Simulation summary

formula & space group & case & functional & unit cell dimension a [Å] & cell length c [Å] & average of the 6 shortest interatomic distances from the doping site [Å] & change in average atomic volume [%] \\
\hline
WMoSTe$_3$ & P3m1 & Al replacing Mo, substitution level 1/4 & rev-vdW-DF2 & 3.422 & 14.11 & 2.799 & 2.060 \\